At the r2SCAN+U level, Bi2FeCrO6 (space group R3) (at 300 K) shows a cubic-to-harmonic force ratio in percent at classical thermal displacements of 15, a percentage contribution of four-phonon processes to the scattering of heat-carrying phonons of 12 and a wave-like tunneling share of κL in percent of 14.